First-principles data

Calculations on cubic Au2O in Pn-3m, #224 with r2SCAN+U yield an atomic volume of 17.6 Å3/atom.
With SCAN, we obtain for triclinic Ag4Cu5O10 in P-1, #2 an atomic volume of 12.0 Å3/atom.
Calculations on YScO3 in P63/mmc with r2SCAN yield an atomic volume of 13.5 Å3/atom.
With r2SCAN+rVV10, we obtain for SnNb2O5 in Pmmm an atomic volume of 11.6 Å3/atom.
Calculations on Mg3Rh2H12 in Pn-3 with r2SCAN yield an atomic volume of 8.3 Å3/atom.
Calculations on Zn3InAlN4 in Pc with r2SCAN yield an atomic volume of 12.2 Å3/atom.
Calculations on Ga2AlB3 in P-3 with r2SCAN yield an atomic volume of 11.9 Å3/atom.
Calculations on orthorhombic N4Si2Zr in Pbam, #55 with r2SCAN yield an atomic volume of 10.5 Å3/atom.
Calculations on MgBeW2N4 in R3m with r2SCAN yield an atomic volume of 9.3 Å3/atom.
Calculations on trigonal As2LaTi in P3, #143 with r2SCAN+rVV10 yield an atomic volume of 24.1 Å3/atom.
With r2SCAN, we obtain for monoclinic FeMn2Na3O10Sc3Zn in Cm, #8 an atomic volume of 11.9 Å3/atom.
Calculations on CaY2Ti2O7 in Cm with r2SCAN+U yield an atomic volume of 12.5 Å3/atom.